Calculated properties

[harmonic transition-state theory on optB88-vdW//rev-vdW-DF2] reaction cyclo[CH2CHCHCHCHCH]* → C6H6* + H* on Si-terminated tetragonal MoSi2(112) (remark: the same calculation in rev-vdW-DF2 missed its lab check on barriers): log10(k_f/s⁻¹) at 200 °C = 7.9, log10(k_f/s⁻¹) at 300 °C = 9.1, log10(k_f/s⁻¹) at 400 °C = 10.0, log₁₀(k_−1/s⁻¹), reverse step, per site with θ = 1 for each reacting adsorbate, T = 300 °C = 5.5
[harmonic transition-state theory on RPBE//rev-vdW-DF2] the reaction cyclo[CH(O)CHCHCHCHCHCHCH]* → cyclo[C(O)CHCHCHCHCHCHCH]* + H* on Cu(111): log10(k_f/s⁻¹) at 200 °C = 9.3, log10(k_f/s⁻¹) at 300 °C = 10.1, log10(k_f/s⁻¹) at 400 °C = 10.7, log₁₀(k_−1/s⁻¹), reverse step, per site with θ = 1 for each reacting adsorbate, T = 300 °C = 4.7
[harmonic transition-state theory on rev-vdW-DF2] the reaction Al(CH3CH(CH2)CH3)2(EtCp)* → Al(CH3CH(CH2)CH3)2* + (EtCp)* on Al/Ir-terminated IrAl(110) (remark: this method missed its lab check on barriers; no saddle was found on the path): log10(k_f/s⁻¹) at 200 °C = 8.6, log10(k_f/s⁻¹) at 300 °C = 9.8, log10(k_f/s⁻¹) at 400 °C = 10.5, log₁₀(k_−1/s⁻¹), reverse step, per site with θ = 1 for each reacting adsorbate, T = 300 °C = 6.4, reactive sticking coefficient at 300 °C (log10) = 0.0
[harmonic transition-state theory on r²SCAN+rVV10//rev-vdW-DF2] Co/Si-terminated CoSi₂(110): SiH₃OC(CH₃)(CHC(CH₃)(O))* -> SiH₂OC(CH₃)(CHC(CH₃)(O))* + H* (remark: the same calculation in rev-vdW-DF2 missed its lab check on barriers; a lower, chelated state may have been missed; it probably has a faster way to split): log10(k_f/s⁻¹) at 200 °C = 10.9, log10(k_f/s⁻¹) at 300 °C = 11.2, log10(k_f/s⁻¹) at 400 °C = 11.3
[harmonic transition-state theory on r²SCAN+rVV10//rev-vdW-DF2] reaction Al(N(CH3)2)(EtCp)* → Al(N(CH3)2)* + (EtCp)* on Al-terminated RuAl(100) (remark: the same calculation in rev-vdW-DF2 missed its lab check on barriers): log10(k_f/s⁻¹) at 200 °C = 5.1, log10(k_f/s⁻¹) at 300 °C = 6.4, log10(k_f/s⁻¹) at 400 °C = 7.3, log₁₀(k_−1/s⁻¹), reverse step, per site with θ = 1 for each reacting adsorbate, T = 300 °C = 9.4
[harmonic transition-state theory on rev-vdW-DF2] NH₃_ad + Cl_ad → NH₂_ad + HCl_ad on TiSi(210) (Si-terminated, b < c < a) (remark: this method missed its lab check on barriers; a lower minimum lies just before the saddle): log10 of the forward rate constant in s⁻¹ at 200 °C, per site at unit coverages = -3.9, log10 of the forward rate constant in s⁻¹ at 300 °C, per site at unit coverages = -0.8, log10 of the forward rate constant in s⁻¹ at 400 °C, per site at unit coverages = 1.3
[harmonic transition-state theory on RPBE//rev-vdW-DF2] bond scission of adsorbed SiCl₃CH₃ that gives SiCl₂CH₃* and Cl* on molybdenum (110) (remark: the saddle is mainly another motion than the bond's breaking; the reactant is unbound in this method, so this means little): log10(k_f/s⁻¹) at 200 °C = 7.7, log10(k_f/s⁻¹) at 300 °C = 8.4, log10(k_f/s⁻¹) at 400 °C = 9.0
[harmonic transition-state theory on optB88-vdW//rev-vdW-DF2] CH₃OH* → CH₃O* + H* on ethylbenzene-precovered Ru(0001) (1.3 molecules/nm²), 1.59 nm² cell, PhEt: ethylbenzene (remark: the same calculation in rev-vdW-DF2 missed its lab check on clean surfaces' barriers): log10(k_f/s⁻¹) at 200 °C = 8.7, log10(k_f/s⁻¹) at 300 °C = 9.4, log10(k_f/s⁻¹) at 400 °C = 9.9, log₁₀(k_−1/s⁻¹), reverse step, per site with θ = 1 for each reacting adsorbate, T = 300 °C = 3.7
[harmonic transition-state theory on RPBE//rev-vdW-DF2] fragmentation of surface-bound (CH₃)₃CNH₂ into surface-bound CH₃C(CH₃)CH₃ and NH₂ on the (001) face of beta-Mo₂N terminated by molybdenum and nitrogen: log10(k_f/s⁻¹) at 200 °C = -0.7, log10(k_f/s⁻¹) at 300 °C = 1.7, log10(k_f/s⁻¹) at 400 °C = 3.4, log₁₀(k_−1/s⁻¹), reverse step, per site with θ = 1 for each reacting adsorbate, T = 300 °C = 1.4, reactive sticking coefficient at 300 °C (log10) = -12.1
[harmonic transition-state theory on rev-vdW-DF2] H loss from adsorbed AlH(CH₃)₂ to give Al(CH₃)₂* and H* on Al/Sc-terminated Al₃Sc(111) with 16.4 atoms/nm² of predeposited Al, lateral cell area: 1.16 nm² (remark: this method missed its lab check on clean surfaces' barriers; the surface itself rearranges; the layer rearranges into a lower form than its reference; an adsorbed state may be short-lived; the barrier may be too high, as the path starts above the reactants' lowest state; counts from the reactant's rearranged layer): log10(k_f/s⁻¹) at 200 °C = 8.8, log10(k_f/s⁻¹) at 300 °C = 9.6, log10(k_f/s⁻¹) at 400 °C = 10.2, log₁₀(k_−1/s⁻¹), reverse step, per site with θ = 1 for each reacting adsorbate, T = 300 °C = 10.4
[harmonic transition-state theory on optB88-vdW//rev-vdW-DF2] CH₃CH(CH₃)NCCH₃* dissociation to CH₃CH(CH₃)NCCH₂* + H* on the NiSi(111) surface exposing both Ni and Si (remark: the same calculation in rev-vdW-DF2 missed its lab check on barriers): log10(k_f/s⁻¹) at 200 °C = 1.4, log10(k_f/s⁻¹) at 300 °C = 3.4, log10(k_f/s⁻¹) at 400 °C = 4.8, log₁₀(k_−1/s⁻¹), reverse step, per site with θ = 1 for each reacting adsorbate, T = 300 °C = 3.4
[harmonic transition-state theory on optB88-vdW//rev-vdW-DF2] reaction Ti(CH3NCH2)(N(CH3)2)* → Ti(N(CH3)2)* + CH3NCH2* on Si/Ti-terminated C54-TiSi2(131) (axes a < b < c) (remark: the same calculation in rev-vdW-DF2 missed its lab check on barriers; the barrier may be too low, as DFT didn't follow the whole path): log10(k_f/s⁻¹) at 200 °C = -4.8, log10(k_f/s⁻¹) at 300 °C = -1.8, log10(k_f/s⁻¹) at 400 °C = 0.3, log₁₀(k_−1/s⁻¹), reverse step, per site with θ = 1 for each reacting adsorbate, T = 300 °C = 7.9